First-principles data

compound; symmetry; case; theory; remark; result
TiGeSi4N8; Pm; -; DFT (PBEsol); -; "crystallographic density D_x 3.621 g/cm^3; average nearest-neighbor distance 1.753 Å; unit-cell edge length a 7.771 Å; b-axis length 2.975 Å; unit cell dimension c 7.813 Å; cell angle beta (conventional cell) 118.9 degrees"
ScAgO3; Pm-3m; -; PW91; doubtful; average DOS within approximately ±0.2 eV of the Fermi level 0.284 states/eV per atom
ordered Cd0.5Zn0.5O; P3m1; under biaxial strain of -1% in the (0001) plane; DFT (r2SCAN); -; calculated minimum direct band gap 0.379 eV
Y3Al2InN6; P31m; -; rev-vdW-DF2; -; formation energy from the elements -1.27 eV atom⁻¹
ordered W0.5Mo0.5Te2; P-3m1; -; rev-vdW-DF2; -; "unit-cell edge length a 3.535 Å; unit cell dimension c 28.18 Å; crystallographic density D_x 8.606 g/cm^3; average nearest-neighbor distance 2.734 Å; minimum first-shell distance around Te 2.731 Å; largest Te–ligand distance in the first coordination shell 2.737 Å"
Al5PAs4; R3m; -; GFN1-xTB (tight binding); -; "G_Hill 29.46 GPa; modulus of elasticity (Hill average) 77.18 GPa; C11 114.7 GPa; C12 48.30 GPa; C13 40.20 GPa; C33 122.5 GPa"
ZrSnS4; P2/m; P = 4 GPa; DFT (LDA); -; average DOS within approximately ±0.2 eV of the Fermi level 0.113 states/eV per atom
aluminium orthoborate (AlBO3); R-3c; fixed GaBO3 cell; DFT (PBEsol); -; static dielectric constant ε_0 10.2
Sn2GeSeTe2; P-3m1; under biaxial strain of +1.6% in the (0001) plane; DFT (PBE); -; calculated band-gap energy 0.00 eV
MgMnBr4; -; 2D sheet; DFT (r2SCAN); -; E_vac − E_VBM 6.64 eV
ordered Ge0.5Sn0.5O2; Cmmm; under uniaxial strain of +1.5% in the [010] direction; DFT (PBEsol); -; "largest Sn–ligand distance in the first coordination shell 2.114 Å; mean transverse normal strain -0.121 %"
NbMo3Se8; Pmm2; -; r²SCAN+D3(BJ); -; V/N 20.8 Å3/atom
AgC6; P6/mmm; -; DFT (LDA); doubtful: it relaxed to a cell whose proportions differ from the given one's by over 8%; formation energy from the elements 0.38 eV atom⁻¹
lithium metagermanate (Li2GeO3); Cmc21; under biaxial strain of -0.5% in the (010) plane; rigid-ion Morse (force field); -; "E_strain 0.224 meV/atom; average in-plane stress (σ_xx + σ_yy)/2 (tensile > 0) -0.641 GPa"
CSi2O6; C222; -; SevenNet-l3i5 (machine-learned potential); -; V/N 11.8 Å3/atom
NiRu; P4/mmm; -; DFT (LDA); -; "average DOS within approximately ±0.2 eV of the Fermi level 1.366 states/eV per atom; average electron speed at the Fermi level 3.745 10⁵ m/s; G_Hill 139.3 GPa; modulus of elasticity (Hill average) 364.1 GPa; C11 478.5 GPa; C12 228.2 GPa"